* reactant complex of the gas-phase protolysis Ti(N(CH3)2)2Cl2 + HCOOH → Ti(N(CH3)2)2(HCOO)Cl + HCl, singlet: ωB97X-D3(BJ) Ti-Cl distance (bond that the reaction breaks) 2.33 Å, Ti-Cl Mayer bond order (bond that the reaction breaks) 0.81, H-O distance (bond that the reaction breaks) 0.99 Å, H-O Mayer bond order (bond that the reaction breaks) 0.88, Ti-O distance (bond that the reaction forms) 2.41 Å, Ti-O Mayer bond order (bond that the reaction forms) 0.22
* the reactant complex of the gas-phase ligand exchange Ti(CH3)Cl3 + Al(N(CH3)2)3 → Ti(N(CH3)2)(CH3)Cl2 + Al(N(CH3)2)2Cl, singlet: ωB97X-D3(BJ) Ti-Cl distance (bond that the reaction breaks) 2.20 Å, Ti-Cl Mayer bond order (bond that the reaction breaks) 1.22, Al-N distance (bond that the reaction breaks) 2.00 Å, Al-N Mayer bond order (bond that the reaction breaks) 0.48, Ti-N distance (bond that the reaction forms) 1.96 Å, Ti-N Mayer bond order (bond that the reaction forms) 0.87